{"compound": "Hf2Zr3Si4", "space_group": "P21/c", "method": "r2SCAN", "formation energy [eV/atom]": -0.9}
{"compound": "zinc nitrate (Zn(NO3)2)", "space_group": "No. 148", "method": "r2SCAN", "me* [m₀]": 9.80}
{"compound": "C8H7N3O3S", "space_group": "No. 2", "method": "r2SCAN+rVV10", "electron mass parallel to the a-axis [m₀]": 2.1}
{"compound": "intermetallic Yb3Pt4", "space_group": "No. 148", "method": "r2SCAN", "Pt–Pt nearest-neighbor distance [Å]": 2.82, "nearest-neighbour bond length d(Yb–Pt) [Å]": 2.83}
{"compound": "Y2ThRu3", "space_group": "P-3m1", "method": "r2SCAN", "nearest-neighbour bond length d(Th–Ru) [Å]": 2.96, "nearest-neighbour bond length d(Y–Ru) [Å]": 2.96}
{"compound": "barium molybdenum nitride (Ba2MoN3)", "space_group": "No. 2", "method": "r2SCAN", "mean Bader charge on barium atoms [e]": 1.43, "mean Bader charge on molybdenum atoms [e]": 1.78, "mean Bader charge on nitrogen atoms [e]": -1.55}
{"compound": "ordered In1.5Ga0.5O3", "space_group": "No. 206", "method": "r2SCAN + SOC", "spin-orbit-induced spin splitting in the valence band [meV]": 0.00, "α (VB spin splitting) [eV Å]": 0.00, "conduction band spin-splitting energy [meV]": 0.00, "k-linear conduction-band spin-splitting coefficient [eV Å]": 0.00}
{"compound": "strontium palladium phosphide (SrPd2P4)", "space_group": "No. 70", "method": "r2SCAN", "electric field gradient (EFG) Vzz at strontium nuclei [×10²¹ V/m²]": 3.61, "EFG asymmetry parameter η at the Sr site": 0.36, "Sr NQCC (absolute value) [MHz]": 26.6, "highest-frequency Sr NQR line [MHz]": 4.39, "electric field gradient (EFG) Vzz at phosphorus nuclei [×10²¹ V/m²]": -6.47, "EFG asymmetry parameter η at the P site": 0.92}